DFT results

Al3C3Ho (P6_3/mmc, No. 194) / DFT-r2SCAN / ⟨V_Bader⟩(Ho): 13.6 Å^3 / ⟨V_Bader⟩(Al): 4.5 Å^3 / ⟨V_Bader⟩(C): 19.9 Å^3
AlInS3 (Cmc2_1, No. 36) / r2SCAN+rVV10 / b-axis hole effective mass: 0.85 m_e / a-axis hole effective mass: 1.3 m_e / c-axis hole effective mass: 3.4 m_e